When FeP2 (I4/mcm) is calculated with HISS, the density of states within about 0.2 eV of the Fermi level is 0.321 states/eV per atom.
We ran MS2 on Sn2InMgBa (I-4m2) and found that its density of states within about 0.2 eV of the Fermi level is 0.366 states/eV per atom.
When Mo5Nb2Ta (I4/mmm) (on the lattice of TaW2Mo5) is calculated with r2SCAN+SOC, the density of states within about 0.2 eV of the Fermi level is 0.471 states/eV per atom.
When φ-In2Ag (I4/mcm) (-3% biaxial strain in the (110) plane) is calculated with r2SCAN+D4+SOC, the density of states within about 0.2 eV of the Fermi level is 0.359 states/eV per atom and the mean in-plane stress, positive in tension is -1.812 GPa.
We ran LDA on Ra2ZnSO6 (Fm-3m) and found that its density of states within about 0.2 eV of the Fermi level is 0.450 states/eV per atom.
When Rh3Ru (Pmmm) is calculated with r2SCAN, the density of states within about 0.2 eV of the Fermi level is 1.143 states/eV per atom, the shear modulus (Hill average) is 181.3 GPa, the Young's modulus (Hill average) is 451.9 GPa, the Poisson's ratio (Hill average) is 0.246, the longitudinal speed of sound in a polycrystal is 6.588 km/s and the transverse speed of sound in a polycrystal is 3.822 km/s.
We ran OFR2 on TaSi2 (Cmcm) (on the lattice of HfSi2) and found that its density of states within about 0.2 eV of the Fermi level is 0.427 states/eV per atom.
We ran rMS-RPBEl on ScLuLa6O2 (Fm-3m) (+1% biaxial strain in the (001) plane) and found that its density of states within about 0.2 eV of the Fermi level is 0.860 states/eV per atom, its energy relative to the unstrained cell is 1.114 meV/atom and its mean in-plane stress, positive in tension is 0.810 GPa.
We ran r2SCAN+rVV10 on VHfSe2Te2 (P-6m2) (on the lattice of HfMoSe2Te2) and found that its density of states within about 0.2 eV of the Fermi level is 0.428 states/eV per atom, its spin polarisation near the Fermi level is 28.06 % and its largest spin moment on one atom is 1.373 μB.
When CuSb2 (Pnnm) is calculated with r2SCAN, the density of states within about 0.2 eV of the Fermi level is 0.456 states/eV per atom.
We ran HISS on Hf3SSeTe4 (P3m1) and found that its density of states within about 0.2 eV of the Fermi level is 0.067 states/eV per atom.
When In2Ga3AsBi4 (R3m) is calculated with vdW-DF-cx, the density of states within about 0.2 eV of the Fermi level is 0.171 states/eV per atom.